Calculated properties

Crystal, System, Theory, Remark, Work function change upon coating [eV]
"clean β-Mo2N-structure W2N(001), tetragonal phase", "ordered monolayer of the phosphonic acid C18H39O3P (R-PO(OH)2 → RPO3H* + ½ H2, R = octadecyl), coverage 3.64 molecules nm⁻², 2 per surface cell", BEEF-vdW on rev-vdW-DF2 geometries, this kind of calculation missed its lab check; such changes were mostly too negative, -1.83